Mg2GeSiO6 [R3], biaxially strained by +0.5% in the (0001) plane by DFT (PBEsol) → a-axis lattice constant 4.897 Å, cell length c 13.63 Å, density 4.316 g/cm³, mean distance to the closest neighbouring atom 1.864 Å, minimum first-shell coordination distance d_min of Si 1.788 Å, first-shell Si bond distance (max.) 1.854 Å
YLuAl2O6 [P-3m1], -3.6% biaxial strain in the (0001) plane by DFT (PBEsol) → a-axis lattice constant 3.275 Å, cell length c 11.81 Å, density 6.264 g/cm³, mean distance to the closest neighbouring atom 1.927 Å, minimum first-shell coordination distance d_min of Lu 2.169 Å, first-shell Lu bond distance (max.) 2.169 Å